formula; symmetry; system; method; result
V2CrCo; No. 123; -; PET-OMat-S (machine-learned potential); bulk modulus B 202 GPa
Hf4Zr2MnZn5; No. 8; -; DFT (r2SCAN); "average distance from Zr to its 14 nearest neighbors 3.027 angstrom; average distance from Hf to its 14 nearest neighbors 3.022 angstrom"
TlMnSbI6; P312; (11-20) surface, 3.8 Å film; SevenNet-0 (machine-learned potential); E_surf 0.05 J/m^2
BaLaCuS3; No. 63; -; DFT (r2SCAN); "lattice constant a 4.147 angstrom; lattice constant b 13.50 angstrom; c-axis length 10.81 angstrom; mass per unit volume 4.786 g/cm³; average nearest-neighbor distance 2.580 angstrom; average distance from Ba to its 6 nearest neighbors 3.212 angstrom"